Calculated properties

Compound & Symmetry & System & Functional & Remark & Result & measured \\
\hline
monoclinic CK₃O₈V & Cm & electron transport & r2SCAN + spin-orbit coupling & The electrons are so heavy that they may hop rather than move in bands, which the calculation assumes & 900 K Seebeck coefficient when doped to 1e+18 carriers per cubic centimeter -791 uV/K; 900 K Seebeck coefficient when doped to 1e+19 carriers per cubic centimeter -593 uV/K; 900 K Seebeck coefficient when doped to 1e+20 carriers per cubic centimeter -394 uV/K; 900 K Seebeck coefficient when doped to 1e+21 carriers per cubic centimeter -189 uV/K & - \\
orthorhombic ClO₃SeSm & Pnma & - & r²SCAN & - & mean on-site interatomic force constant (IFC) for Sm 208 N/m; mean on-site interatomic force constant (IFC) for Se 548 N/m; mean on-site interatomic force constant (IFC) for Cl 52 N/m; mean on-site interatomic force constant (IFC) for O 231 N/m & - \\
Nd3CuGeS7 & P63 & - & r²SCAN & without LO-TO splitting & top zone-centre optical mode 426 cm^-1 & - \\
akimotoite (MgSiO3) & R-3 & - & r²SCAN & - & static ε_r 9.2 & MgSiO3 (phase not stated): static permittivity = 6 (ceramic, at 1 MHz) \\